Simulation summary

4H-SiC (space group P63mc), Gd on C's site, on the 2a site with 4 Si neighbours at a mean 1.89 Å / DD-RSH-CAM / distance from the Gd atom to its nearest neighbour, Si (charge +2) 2.37 Å / displacement of the Gd atom from the lattice site (charge +2) 0.96 Å / distance from the Gd atom to its nearest neighbour, Si (charge +1) 2.36 Å / displacement of the Gd atom from the lattice site (charge +1) 0.93 Å / distance from the Gd atom to its nearest neighbour, C (charge -1) 2.45 Å / displacement of the Gd atom from the lattice site (charge -1) 0.91 Å